DFT results

With r2SCAN, we obtain for the (100) facet of Sr2Pt2Ge (strontium platinum germanide) (Fdd2) (Ge-terminated, with Sr beneath and, on the other side, Sr-terminated, with Pt beneath) a surface energy γ̄ (mean of top and bottom surfaces) of 0.89 J/m^2 and a half the trace of the mean surface stress tensor (tensile positive) of 1.3 N/m.